Simulation summary

α-cristobalite SiO2(101) with 4.9 single silanols per nm², reaction O-H* + Si(OMe)4 + MeNH2 → O-Si(OMe)3* + MeOH + MeNH2 (first ligand exchange), 1.63 nm² cell | rev-vdW-DF2//r2SCAN+rVV10 (remark: not checked against measurements) | E_co-ads (both molecules, before reaction), negative if bound -1.76 eV | net energy change from isolated reactants to isolated products -0.66 eV | E(separated products) − E(separated reactants) at the best site found -0.80 eV | energy change on going from infinitely separated reactants to surface-bound products, before any desorb -2.15 eV | desorption energy of the two gas-phase products 1.48 eV